Simulation summary

InGaZnO4 [P2/m], W on In's site next to interstitial H, an ordered alloy | DFT-r2SCAN | binding energy (positive if they attract) (W_In(+2) + H_i(+1) → W_In–H_i(+3)): -0.43 eV | binding energy (positive if they attract) (W_In(+1) + H_i(+1) → W_In–H_i(+2)): -0.20 eV
Ti2PS10 [P21212] | r2SCAN+rVV10 | calculated layer band gap: 0.95 eV
Lu0.5In1.5Si2O7 [C2/m], random alloy | DFT-r2SCAN | mean nearest neighbour distances (Lu–O): 2.22 Å | mean nearest neighbour distances (In–O): 2.18 Å
Dy0.5In0.5TaO4 [P2/c], randomly substituted solid solution | DFT-r2SCAN | mean nearest neighbour distances (In–O): 2.18 Å | mean nearest neighbour distances (Dy–O): 2.28 Å
B2CsO6Ta [Pmn21], Cs_i, in the growth limit that most favours this defect | r2SCAN with HSE06 band edges (remark: further charges may be stable) | formation energy with Fermi level at valence band top (charge +1): -2.15 eV | formation energy with Fermi level at valence band top (charge 0): 2.33 eV
Sc0.75Nb0.25B2 [P6/mmm], randomly substituted solid solution | DFT-r2SCAN | energy of formation: -0.94 eV/atom
MgPd5Sc4 [P4/mmm], V_Sc^{0}, 2g site at (0, 0, 0.4), under Sc-rich conditions | DFT-r2SCAN | defect formation energy: 2.18 eV
C3KN3O4 [C2/m], V_N, 8j site at (0.11, 0.26, 0.79), in equilibrium with the host's decomposition products | r2SCAN with HSE06 band edges | formation energy with Fermi level in mid gap: 0.88 eV
rutile magnesium fluoride, H_i, in the growth limit that most favours this defect | r2SCAN with HSE06 band edges (remark: further charges may be stable) | formation energy with Fermi level at valence band top (charge +1): -2.82 eV | formation energy with Fermi level at valence band top (charge 0): 3.85 eV | formation energy with Fermi level at valence band top (charge -1): 10.50 eV
B2FeTa2 [P4/mbm], (201) facet, terminated by B over Ta | DFT-r2SCAN | work function: 4.51 eV
NdB3O6 [C2/c], O vacancy, site 8f at 0.11 0.11 0.71, in the growth that favours it most | r2SCAN with HSE06 band edges | formation energy with Fermi level at valence band top (charge +2): -5.58 eV | formation energy with Fermi level at valence band top (charge +1): -1.17 eV | formation energy with Fermi level at valence band top (charge 0): 1.92 eV | formation energy with Fermi level at valence band top (charge -1): 8.04 eV | formation energy with Fermi level at valence band top (charge -2): 14.31 eV
Sc2CF2 [P-3m1], C vacancy, in the growth that favours it most | r2SCAN+rVV10 with HSE06 band edges (remark: further charges may be stable) | formation energy with Fermi level at valence band top (charge +3): -2.66 eV | formation energy with Fermi level at valence band top (charge +2): -2.62 eV | formation energy with Fermi level at valence band top (charge +1): -0.84 eV
InNTi2 [P63/mmc] | DFT-r2SCAN | volume: 14.3 Å³/atom
luzonite-type In3GaAs4 [P-43m], As on In's site, in the growth that favours it most | r2SCAN+rVV10 with HSE06 band edges (remark: further charges may be stable) | formation energy with Fermi level in mid gap: 1.13 eV
AlGaSe5Sr2 [Cmc21], Fe_Ga | r2SCAN+rVV10 with HSE06 band edges | transition level above valence band (0/-1): 1.44 eV | transition level below conduction band (0/-1): 0.83 eV
HfO2 [Pca21], Si on Hf's site next to interstitial O | DFT-HSE06 (remark: some electrons of Si_Hf–O_i(-4) may be the host's own) | binding energy (positive if they attract) (Si_Hf(-2) + O_i(-2) → Si_Hf–O_i(-4)): 0.29 eV
Ba3Mg2Sb4 [C2/m], (11-2) facet, terminated by Mg over Sb | r2SCAN+rVV10 | work function: 3.80 eV
LaMn2Ge2 [I4/mmm], neutral Mn vacancy, Mn-rich | DFT-r2SCAN | unrelaxed formation energy: 1.45 eV | change of net moment: 4.3 μB
Cd4Te2SeS [I-42m], Te vacancy, in the growth that favours it most | r2SCAN+rVV10 with HSE06 band edges (remark: further charges may be stable) | formation energy with Fermi level at valence band top (charge +2): 0.03 eV | formation energy with Fermi level at valence band top (charge +1): 1.09 eV | formation energy with Fermi level at valence band top (charge 0): 1.48 eV
FeO12P3Ti2 [R-3c] | r2SCAN+U | site moments (Fe): 3.58 μB | site moments (Ti): 0.38 μB
Ga2Li3 [R-3m], (10-11) facet, terminated by Li over Ga, Li and Ga | DFT-r2SCAN | work function: 2.99 eV
LaAl0.25Cu0.75O3 [R-3c], randomly substituted solid solution | DFT-HSE06 | calculated band gap: 1.83 eV
SbSnTa6 [Pm-3], (100) facet, terminated by a half-occupied layer of Ta2Sb over Ta | DFT-r2SCAN | tensile surface stress averaged over directions: 1.4 N/m
MgO8V4 [C2], (001) facet, terminated by V2O2 over O, from the bulk band edges | r2SCAN+U | ionization energy: 4.72 eV